Calculated properties

At the optB88-vdW//rev-vdW-DF2 level, the surface reaction CH3C(O)CC(CH3)O_ads → CH3CCC(CH3)O_ads + O_ads on single-crystal Mo(110) (remark: not checked against measurements) shows a reaction energy (each species adsorbed separately) of -1.67 eV. According to r²SCAN+rVV10, the reaction RuO4 → RuO4* (between the inhibitors) at a full inhibitor layer of butylphosphonic acid (bound by BuPO3H2 → PC4H10O3* + ½ H2; 5.7 per nm²), less one molecule per cell, on clean ruthenium (0001) surface (lateral cell area: 1.57 nm²) (remark: not checked against measurements; other bonds change too; the reference layer relaxed to a lower form) has a reaction energy (from the separated reactants to the adsorbed products) of -4.45 eV.